Compound; Symmetry; System; Functional; Result
WS3; Pbcn, No. 60; P = 0.5 GPa; rev-vdW-DF2; "maximum first-shell S–neighbour separation r_max 2.339 Å; volume change -2.050 %"
Sr2Bi2S7; Imma, No. 74; P = 4 GPa; r2SCAN; "maximum first-shell S–neighbour separation r_max 3.031 Å; volume change -6.928 %"
Sc3SiS2; Immm, No. 71; +1% (001) biaxial strain; r2SCAN; "maximum first-shell S–neighbour separation r_max 2.677 Å; perpendicular strain ε_⊥ along the (001) normal -0.585 %"
Sn8S4SeTe3; C2/m, No. 12; uniaxial strain ∥ [001]: +2%; r2SCAN; "maximum first-shell S–neighbour separation r_max 3.260 Å; average lateral strain -0.568 %"
Pb2S3; P21/c, No. 14; P = 1 GPa; r2SCAN; "maximum first-shell S–neighbour separation r_max 3.300 Å; volume change -2.207 %"
C17H22O5S; P1, No. 1; P = 6 GPa; rVV10; "maximum first-shell S–neighbour separation r_max 1.835 Å; volume change -18.29 %"
Zr4Te5S; C2/m, No. 12; -1.5% (010) biaxial strain; r2SCAN; "maximum first-shell S–neighbour separation r_max 2.588 Å; perpendicular strain ε_⊥ along the (010) normal 0.798 %"
In2GeS; Pmn21, No. 31; P = 1.5 GPa; r2SCAN; "maximum first-shell S–neighbour separation r_max 2.673 Å; volume change -2.933 %"
C8H9NOS; P-1; at 4.5 GPa; HSE06+D3; "maximum first-shell S–neighbour separation r_max 1.658 Å; volume change -19.13 %"
In2GaS; Cmcm, No. 63; -; r2SCAN; maximum first-shell S–neighbour separation r_max 2.904 Å
ZrPt2S6; C2/m, No. 12; uniaxial strain ∥ [010]: -1.5%; HSE06+D3; "maximum first-shell S–neighbour separation r_max 2.565 Å; average lateral strain 0.458 %"
Zn4Cd6SeSTe8; P1; -; r2SCAN; maximum first-shell S–neighbour separation r_max 2.600 Å
Zn2SSe; Cm; -1% uniaxial strain along [100]; r2SCAN; "maximum first-shell S–neighbour separation r_max 2.360 Å; average lateral strain 0.297 %"
Sr10N4SeS3; P1, No. 1; -1% (010) biaxial strain; HSE06; "maximum first-shell S–neighbour separation r_max 3.158 Å; perpendicular strain ε_⊥ along the (010) normal 0.535 %"
WTiSSe3; C2/m, No. 12; P = 2 GPa; r2SCAN+D3(BJ); "maximum first-shell S–neighbour separation r_max 2.485 Å; volume change -4.075 %"
Cu4Zn2SiGeS8; C2; +3% uniaxial strain along [010]; HSE06; maximum first-shell S–neighbour separation r_max 2.362 Å
SnPt4S10; C2/m, No. 12; P = 3 GPa; r2SCAN+D3(BJ); "maximum first-shell S–neighbour separation r_max 2.538 Å; volume change -7.941 %"
Ga2SeS; Cm, No. 8; uniaxial strain ∥ [100]: -2%; HSE06+D3; "maximum first-shell S–neighbour separation r_max 2.369 Å; average lateral strain 1.652 %"
PbS3; P21/m; at 6 GPa; r2SCAN+rVV10; "maximum first-shell S–neighbour separation r_max 2.855 Å; volume change -16.37 %"
orthorhombic GeS; Pnma, No. 62; -; r2SCAN+rVV10; maximum first-shell S–neighbour separation r_max 2.435 Å
Cu2ZnGeSTe3; Amm2, No. 38; P = 6 GPa; r2SCAN; "maximum first-shell S–neighbour separation r_max 2.362 Å; volume change -8.171 %"
OsS2Br12; C2/m; at 1 GPa; r2SCAN+rVV10; "maximum first-shell S–neighbour separation r_max 2.266 Å; volume change -6.672 %"
AsS; C2/c, No. 15; P = 1.5 GPa; HSE06+D3; "maximum first-shell S–neighbour separation r_max 2.228 Å; volume change -12.62 %"
ZnCdHg4S2Se4; Cm, No. 8; +3% (100) biaxial strain; r2SCAN; "maximum first-shell S–neighbour separation r_max 2.623 Å; perpendicular strain ε_⊥ along the (100) normal -3.208 %"
BeHg4Se3S2; Imm2; -; r2SCAN; maximum first-shell S–neighbour separation r_max 2.564 Å
Mg4ZnSSe4; P1, No. 1; -; HSE06; maximum first-shell S–neighbour separation r_max 2.463 Å
thiourea (CH4N2S) phase VI; Pnma; -; r2SCAN+D3(BJ); maximum first-shell S–neighbour separation r_max 1.711 Å
PtNb2S4Se2; C2/m; -1.2% biaxial strain in the (010) plane; r2SCAN+D3(BJ); "maximum first-shell S–neighbour separation r_max 2.587 Å; perpendicular strain ε_⊥ along the (010) normal 0.321 %"
Ag4In4Se5S3; P1, No. 1; +2% (001) biaxial strain; HSE06; "maximum first-shell S–neighbour separation r_max 2.620 Å; perpendicular strain ε_⊥ along the (001) normal -2.099 %"
V5S8; C2/m, No. 12; +0.5% (100) biaxial strain; r2SCAN; "maximum first-shell S–neighbour separation r_max 2.503 Å; perpendicular strain ε_⊥ along the (100) normal -0.232 %"
Zn6S2Te3Se; P1, No. 1; -; HSE06; maximum first-shell S–neighbour separation r_max 2.416 Å
SnMoS2Se2; Pm, No. 6; P = 4 GPa; r2SCAN+rVV10; "maximum first-shell S–neighbour separation r_max 2.394 Å; volume change -8.978 %"